DFT results

Task: estimate the DD-PBE0 on HSE06 geometries result for Rh on Si's site in diamond cubic Si [Fd-3m] (charge 0, spin 1/2, about C3v symmetry, nucleus: Si with 1 Rh at 2.34 Å and 3 Si at 2.34 Å, with the most spin) (remark: sensitive to the k-mesh; the isotropic part lacks core polarization).
Answer: isotropic ²⁹Si hyperfine coupling a -66.7 MHz and axial ²⁹Si hyperfine coupling b (A∥ = a + 2b) -25.7 MHz

Task: estimate the r2SCAN on HSE06 geometries result for H_i-O_i in alpha-quartz silica [P3_221] (charge 0, spin 1/2, about C1 symmetry, nucleus: Si with 4 O at 1.60 to 1.61 Å, 2.9 Å from the atom with the most spin) (remark: the isotropic part lacks core polarization).
Answer: isotropic ²⁹Si hyperfine coupling a 2.63 MHz and axial ²⁹Si hyperfine coupling b (A∥ = a + 2b) -0.55 MHz

Task: estimate the DD-PBE0 on HSE06 geometries result for As on N's site in β-Si3N4 [P63/m] (charge -1, spin 1/2, on the N site with 3 Si at a mean 1.74 Å, about C1 symmetry, nucleus: Si with 4 N at 1.70 to 1.73 Å, 4.75 Å from the atom with the most spin) (remark: this charge is never the stable one; the isotropic part lacks core polarization).
Answer: isotropic ²⁹Si hyperfine coupling a -70.3 MHz and axial ²⁹Si hyperfine coupling b (A∥ = a + 2b) -3.42 MHz

Task: estimate the PBEsol on HSE06 geometries result for the Mg_Si defect in 4H-silicon carbide (4H polytype, charge +1, spin 3/2, on the quasi-cubic site of Si, about C3v symmetry, nucleus: Si with 4 C at 1.86 to 1.88 Å, 1.86 Å from the atom with the most spin, mean of 6 alike) (remark: the isotropic part lacks core polarization).
Answer: isotropic ²⁹Si hyperfine coupling a 5.96 MHz and axial ²⁹Si hyperfine coupling b (A∥ = a + 2b) -0.36 MHz